{"formula": "CsY₂AsS₂", "sg": "P3̄m1, trigonal", "xc": "r2SCAN+rVV10", "E_form [eV/atom]": -2.06}